DFT results

Crystal, Symmetry, Case, Theory, Remark, Result
rhombohedral HfTa2NbC3, R3m, "neutral Nb-on-Ta antisite (6-fold site), 28-atom cell, from the pure elements", PBE, -, defect formation energy 0.11 eV
monoclinic ordered Hf0.5Ti0.5N, C2/m, -, LDA, -, volume per atom 10.2 A^3/atom
rhombohedral Sc2Ga2AlN5, R-3m, "neutral Ga-on-Al antisite, 40-atom cell, from the pure elements", rSCAN, doubtful: it includes the strain energy of another functional's geometry, defect formation energy 2.46 eV
trigonal GaB5N5P, P3m1, "neutral B vacancy (site 1 of 5), 48-atom cell, from the pure elements", PBE, -, defect formation energy -0.11 eV